DFT (r2SCAN) gives an O atom (bonded to 3 In and 1 Ga; 2.59 Å from the defect) at interstitial H (charge -1; as H on metal; nearest metals In at 1.8 Å, In at 2.3 Å, Ga at 2.4 Å, Ga at 2.6 Å and Ga at 2.9 Å) in amorphous indium gallium oxide with an atomic In:Ga ratio of 3:1 (remark: such values missed their lab check; a learned potential made the glass; it may ionize in a larger cell; usually not the lowest form at this charge) a ¹⁷O quadrupole coupling constant (C_Q) of -2.13 MHz and an asymmetry parameter η of the electric field gradient tensor of 0.73.
LAK on r2SCAN geometries predicts that an O atom (bonded to 1 In and 2 Ga; 3.06 Å from the defect) at an O vacancy (charge 0; the missing O was bonded to 2 In, 1 Ga and 1 Zn; nearest metals Zn at 1.6 Å, Ga at 1.7 Å, In at 2.4 Å, In at 2.6 Å and In at 3.5 Å) in a-InGaZnO (In:Ga:Zn = 2:3:1) (remark: such values missed their lab check; a learned potential made the glass) has a ¹⁷O quadrupole coupling constant (C_Q) of 4.31 MHz.
DFT (r2SCAN) gives an O atom (bonded to 1 Ga and 2 Zn at 1.81 to 2.01 Å) in a-InGaZnO (In:Ga:Zn = 5:1:3) (non-defective cell, melt-quench realization 6) (remark: such values missed their lab check; a learned potential made the glass) a ¹⁷O quadrupole coupling constant (C_Q) of 3.15 MHz and an asymmetry parameter η of the electric field gradient tensor of 0.78.
DFT (r2SCAN) gives an O atom (bonded to 4 In; 3.08 Å from the defect) at an O vacancy (charge 0; the missing O was bonded to 4 In; nearest metals In at 2.0 Å, In at 2.1 Å, In at 2.3 Å, In at 2.8 Å and In at 3.4 Å) in amorphous In2O3 (remark: such values missed their lab check; a learned potential made the glass; the structure isn't a minimum in HSE06; it may ionize in a larger cell) a ¹⁷O quadrupole coupling constant (C_Q) of -1.47 MHz and an asymmetry parameter η of the electric field gradient tensor of 0.48.
LAK on r2SCAN geometries gives an O atom (bonded to 3 Ga; 2.85 Å from the defect) at an O vacancy with one H 3.5 Å away (charge -1; as H on metal; the missing O was bonded to 2 Ga and 1 Zn; the metals nearest to the vacant site are Ga at 1.3 Å, Ga at 1.8 Å, Zn at 2.1 Å, Ga at 3.2 Å and Ga at 3.5 Å) in amorphous gallium zinc oxide with an atomic Ga:Zn ratio of 2:1 (remark: such values missed their lab check; a learned potential made the glass; metals trap two of the electrons) a ¹⁷O quadrupole coupling constant (C_Q) of 5.66 MHz.
DFT (r2SCAN) gives an O atom (bonded to 2 Ga and 1 Zn; 2.98 Å from the defect) at an O vacancy with one H 2.8 Å away (charge -1; as H on metal; the missing O was bonded to 2 Ga and 2 Zn; the metals nearest to the vacant site are Ga at 1.5 Å, Ga at 1.6 Å, Zn at 2.5 Å, Zn at 2.8 Å and Ga at 3.6 Å) in low-density a-InGaZnO4 (ρ = 5.24 g/cm³) (remark: such values missed their lab check; a learned potential made the glass; metals trap two of the electrons, and in HSE06 such forms are almost never as stable as charge +1) a ¹⁷O quadrupole coupling constant (C_Q) of 5.35 MHz and an asymmetry parameter η of the electric field gradient tensor of 0.57.
DFT (r2SCAN) predicts that an O atom (bonded to 3 Ga at 1.83 to 1.98 Å) in amorphous gallium zinc oxide with an atomic Ga:Zn ratio of 5:1 (non-defective cell, melt-quench realization 8) (remark: such values missed their lab check; a learned potential made the glass) has a ¹⁷O quadrupole coupling constant (C_Q) of 6.07 MHz and an asymmetry parameter η of the electric field gradient tensor of 0.08.
LAK on r2SCAN geometries gives an O atom (bonded to 2 In and 2 Zn; 3.76 Å from the defect) at an O vacancy (charge 0; the missing O was bonded to 5 Zn; nearest metals Zn at 1.7 Å, Zn at 1.8 Å, Zn at 2.0 Å, Zn at 2.1 Å and Zn at 2.5 Å) in amorphous indium zinc oxide with an atomic In:Zn ratio of 1:2 (remark: such values missed their lab check; a learned potential made the glass; it may ionize in a larger cell) a ¹⁷O quadrupole coupling constant (C_Q) of 2.08 MHz.
DFT (r2SCAN) predicts that an O atom (bonded to 1 In and 2 Ga; 3.46 Å from the defect) at an O vacancy with one H 3.2 Å away (charge -1; as H on metal; the missing O was bonded to 3 In and 1 Ga; the metals nearest to the vacant site are Ga at 1.7 Å, In at 1.8 Å, In at 2.5 Å, Ga at 3.6 Å and Ga at 3.7 Å) in amorphous indium gallium oxide with an atomic In:Ga ratio of 1:1 (remark: such values missed their lab check; a learned potential made the glass; metals trap two of the electrons, and in HSE06 such forms are almost never as stable as charge +1) has a ¹⁷O quadrupole coupling constant (C_Q) of 4.70 MHz and an asymmetry parameter η of the electric field gradient tensor of 0.15.
DFT (r2SCAN) predicts that an O atom (bonded to 3 In and 1 Zn; 3.93 Å from the defect) at an O vacancy holding one H (charge +1; as H on metal; the missing O was bonded to 4 In; nearest metals In at 2.0 Å, In at 2.4 Å, In at 2.4 Å, In at 2.9 Å and In at 3.4 Å) in amorphous indium zinc oxide with an atomic In:Zn ratio of 5:1 (remark: such values missed their lab check; a learned potential made the glass) has a ¹⁷O quadrupole coupling constant (C_Q) of -1.71 MHz and an asymmetry parameter η of the electric field gradient tensor of 0.64.
DFT (r2SCAN) gives an O atom (bonded to 4 Zn; 3.72 Å from the defect) at interstitial H (charge -1; as a hydroxyl; nearest metals Zn at 2.4 Å, Zn at 2.4 Å, Ga at 2.5 Å, Zn at 2.9 Å and Zn at 3.1 Å) in amorphous gallium zinc oxide with an atomic Ga:Zn ratio of 1:2 (remark: such values missed their lab check; a learned potential made the glass; metals trap two of the electrons, and in HSE06 such forms are almost never as stable as charge +1; includes a lasting rearrangement of the glass; the sign means little, as η is near 1) a ¹⁷O quadrupole coupling constant (C_Q) of -1.19 MHz and an asymmetry parameter η of the electric field gradient tensor of 0.93.
DFT (r2SCAN) predicts that an O atom (bonded to 1 In and 2 Ga; 3.07 Å from the defect) at an O vacancy (charge 0; the missing O was bonded to 2 In and 2 Ga; nearest metals Ga at 1.6 Å, In at 2.1 Å, Ga at 2.2 Å, In at 2.4 Å and Ga at 3.4 Å) in amorphous In-Ga oxide (In:Ga = 2:1) (remark: such values missed their lab check; a learned potential made the glass; the structure isn't a minimum in HSE06) has a ¹⁷O quadrupole coupling constant (C_Q) of 5.00 MHz and an asymmetry parameter η of the electric field gradient tensor of 0.84.
LAK on r2SCAN geometries gives an O atom (bonded to 2 Ga and 1 Zn; 2.82 Å from the defect) at an O vacancy holding one H (charge +1; as H on metal; the missing O was bonded to 1 In, 1 Ga and 1 Zn; nearest metals Ga at 1.8 Å, Zn at 2.3 Å, In at 2.6 Å, Ga at 3.2 Å and Zn at 3.3 Å) in a-InGaZnO (In:Ga:Zn = 1:2:1) (remark: such values missed their lab check; a learned potential made the glass; the sign means little, as η is near 1) a ¹⁷O quadrupole coupling constant (C_Q) of -3.77 MHz.
DFT (r2SCAN) gives an O atom (bonded to 3 Ga at 1.84 to 1.94 Å) in amorphous-phase Ga2O3 (non-defective cell, melt-quench realization 6) (remark: such values missed their lab check; a learned potential made the glass) a ¹⁷O quadrupole coupling constant (C_Q) of 3.64 MHz and an asymmetry parameter η of the electric field gradient tensor of 0.39.
DFT (r2SCAN) gives an O atom (bonded to 1 In, 1 Ga and 2 Zn; 3.05 Å from the defect) at an O vacancy holding one H (charge -1; as H on metal; the missing O was bonded to 1 In, 1 Ga and 2 Zn; nearest metals In at 2.0 Å, Zn at 2.0 Å, Zn at 2.1 Å, Ga at 2.2 Å and Zn at 3.4 Å) in a-InGaZnO (In:Ga:Zn = 1:1:2) (remark: such values missed their lab check; a learned potential made the glass; metals trap two of the electrons, and in HSE06 such forms are almost never as stable as charge +1) a ¹⁷O quadrupole coupling constant (C_Q) of -1.37 MHz and an asymmetry parameter η of the electric field gradient tensor of 0.43.
HSE06 on r2SCAN geometries gives an O atom (bonded to 1 In, 1 Ga and 2 Zn at 1.94 to 2.20 Å) in a-InGaZnO (In:Ga:Zn = 1:3:6) (non-defective cell, melt-quench realization 8) (remark: such values missed their lab check; a learned potential made the glass) a ¹⁷O quadrupole coupling constant (C_Q) of 1.92 MHz.
HSE06 on r2SCAN geometries predicts that an O atom (bonded to 2 Ga and 2 Zn; 3.43 Å from the defect) at an O vacancy with one H 3.5 Å away (charge -1; as H on metal; the missing O was bonded to 2 In and 1 Zn; the metals nearest to the vacant site are In at 1.6 Å, Zn at 1.7 Å, Zn at 1.8 Å, In at 3.6 Å and Zn at 4.0 Å) in a-InGaZnO (In:Ga:Zn = 2:1:2) (remark: such values missed their lab check; a learned potential made the glass; metals trap two of the electrons, and in HSE06 such forms are almost never as stable as charge +1) has a ¹⁷O quadrupole coupling constant (C_Q) of 1.86 MHz.
LAK on r2SCAN geometries gives an O atom (bonded to 1 In, 1 Ga and 1 Zn; 3.47 Å from the defect) at an O vacancy with one H 2.5 Å away (charge -1; as H on metal; the missing O was bonded to 2 In, 1 Ga and 1 Zn; the metals nearest to the vacant site are In at 1.8 Å, In at 1.9 Å, Ga at 2.3 Å, Zn at 2.5 Å and Zn at 3.7 Å) in a-InGaZnO (In:Ga:Zn = 1:3:2) (remark: such values missed their lab check; a learned potential made the glass; metals trap two of the electrons, and in HSE06 such forms are almost never as stable as charge +1) a ¹⁷O quadrupole coupling constant (C_Q) of 4.59 MHz.
DFT (r2SCAN) predicts that an O atom (bonded to 1 In, 1 Ga and 1 Zn; 2.92 Å from the defect) at an O vacancy (charge +2; the missing O was bonded to 1 Ga and 3 Zn; nearest metals Ga at 1.8 Å, Zn at 2.0 Å, Zn at 2.3 Å, Zn at 2.5 Å and Ga at 2.9 Å) in a-InGaZnO (In:Ga:Zn = 1:1:4) (remark: such values missed their lab check; a learned potential made the glass) has a ¹⁷O quadrupole coupling constant (C_Q) of 5.09 MHz and an asymmetry parameter η of the electric field gradient tensor of 0.19.
DFT (r2SCAN) gives an O atom (bonded to 1 Ga and 3 Zn; 3.03 Å from the defect) at interstitial H (charge +1; as a hydroxyl; nearest metals Ga at 2.4 Å, Ga at 2.5 Å, Zn at 2.8 Å, Zn at 2.8 Å and Ga at 3.0 Å) in amorphous gallium zinc oxide with an atomic Ga:Zn ratio of 1:1 (remark: such values missed their lab check; a learned potential made the glass) a ¹⁷O quadrupole coupling constant (C_Q) of -2.80 MHz and an asymmetry parameter η of the electric field gradient tensor of 0.82.
LAK on r2SCAN geometries gives an O atom (bonded to 3 Ga; 3.01 Å from the defect) at an O vacancy (charge 0; the missing O was bonded to 3 Ga; nearest metals Ga at 1.7 Å, Ga at 2.2 Å, Ga at 2.2 Å, Ga at 3.4 Å and Ga at 3.5 Å) in amorphous indium gallium oxide with an atomic In:Ga ratio of 1:5 (remark: such values missed their lab check; a learned potential made the glass; includes a lasting rearrangement of the glass) a ¹⁷O quadrupole coupling constant (C_Q) of 4.31 MHz.
LAK on r2SCAN geometries predicts that an O atom (bonded to 3 In and 1 Zn; 3.57 Å from the defect) at an O vacancy (charge 0; the missing O was bonded to 2 In and 1 Ga; nearest metals Ga at 1.6 Å, In at 1.8 Å, In at 2.5 Å, In at 3.3 Å and In at 3.5 Å) in a-InGaZnO (In:Ga:Zn = 4:1:1) (remark: such values missed their lab check; a learned potential made the glass) has a ¹⁷O quadrupole coupling constant (C_Q) of 0.95 MHz.
HSE06 on r2SCAN geometries predicts that an O atom (bonded to 2 In and 2 Zn; 3.07 Å from the defect) at an O vacancy holding two H (charge +2; as one H on metal and a hydroxyl; the missing O was bonded to 3 In and 1 Zn; nearest metals Zn at 1.8 Å, In at 2.2 Å, In at 2.3 Å, In at 2.8 Å and In at 3.0 Å) in amorphous indium zinc oxide with an atomic In:Zn ratio of 1:1 (remark: such values missed their lab check; a learned potential made the glass) has a ¹⁷O quadrupole coupling constant (C_Q) of -3.92 MHz.
HSE06 on r2SCAN geometries gives an O atom (bonded to 4 Zn; to 5 Zn without the defect; 3.16 Å from the defect) at an O vacancy (charge +2; the missing O was bonded to 1 Ga and 2 Zn; nearest metals Ga at 2.4 Å, Zn at 2.7 Å, Zn at 2.7 Å, Zn at 2.7 Å and Zn at 2.8 Å) in amorphous Ga-Zn oxide (Ga:Zn = 1:5) (remark: such values missed their lab check; a learned potential made the glass) a ¹⁷O quadrupole coupling constant (C_Q) of 4.81 MHz.